r2SCAN with HSE06 band edges predicts that Bi at the Al position in GaAl₇N₈ (space group Cm) (ordered alloy, Wyckoff position 4b, coordinated by 4 N at an average distance of 1.89 Å) (remark: a charge may not be stable) has a lowest charge state that is stable of -2 e.
DD-RSH-CAM gives a Ce substitutional on Zr (CeZr) in HfZrO4 (space group Cmmm, no. 65) (remark: a further charge may be stable; not checked against measurements) a lowest charge state that is stable of -1 e.